{"formula": "the reaction RuF5(g) + 5/2 CH3CH(CH3)OH(g) → Ru(s) + 5/2 CH3C(CH3)O(g) + 5 HF(g)", "xc": "optB88-vdW//rev-vdW-DF2", "remark": "this method missed its lab check, putting depositions too far uphill", "ΔEel for the reaction [eV]": -2.29, "ΔG at 200 °C with each gas at 1 bar [eV]": -5.31, "ΔG at 300 °C with each gas at 1 bar [eV]": -5.88, "ΔG at 400 °C with each gas at 1 bar [eV]": -6.45}
{"formula": "reaction Rh(MeCp)(chd)(g) + 6 (CH3)2NNH2(g) → Rh(s) + C6H6(g) + 6 CH3NCH2(g) + 6 HCN(g) + 21/2 H2(g)", "case": "chd: 1,3-cyclohexadiene", "xc": "RPBE//rev-vdW-DF2", "remark": "this method missed its lab check, putting depositions too far uphill", "ΔEel for the reaction [eV]": 8.05, "ΔG at 200 °C with each gas at 1 bar [eV]": -6.41, "ΔG at 300 °C with each gas at 1 bar [eV]": -8.79, "ΔG at 400 °C with each gas at 1 bar [eV]": -11.21}